DFT results

Compound; Space group; Method; Remark; V/N [Å3/atom]
SrLaCo; Cmcm; MACE-MPA-0 (machine-learned potential); doubtful: it relaxed to a cell whose proportions differ from the given one's by over 8%; 33.4
Au8Sn; I4/mmm; GGA-PBEsol; -; 17.6
Ba4Co4Si3Ge; I4mm; GGA-PBEsol; -; 25.1
In5Sb3S3; Pmm2; PET-OMat-S (machine-learned potential); -; 34.6
Cs2HgSnTe4; I-42m; r²SCAN; -; 40.6
Ba2GeO2Te2; P2_1/m; r²SCAN; -; 26.6
CsRb2K2LiBi2; R-3m; r²SCAN; -; 42.7
Sc6ZnTe2; P-62m; GGA-PBEsol; -; 21.5